Q: What does PBEsol on HSE06 geometries give for a F–F defect pair (F_O–F_O) in α-quartz SiO2 (P3221, No. 154) (charge +1, spin 1/2, about C1 symmetry, nucleus: F with 1 Si at 1.59 Å, part of the defect, 2.68 Å from the atom with the most spin) (remark: this charge is never the stable one; in a test radical the isotropic part was over 25% off the all-electron value)?
A: The ¹⁹F isotropic hyperfine interaction A_iso is 445 MHz and the b(¹⁹F) in A∥ = a + 2b is 173 MHz.